First-principles data

With DFT-HSE06, we obtain for ReB3 (R-3m) a formation energy of -0.12 eV per atom.

With DFT-r2SCAN, we obtain for ordered Ga0.5In0.5AlO3 (P-3m1) a formation energy of -2.58 eV per atom.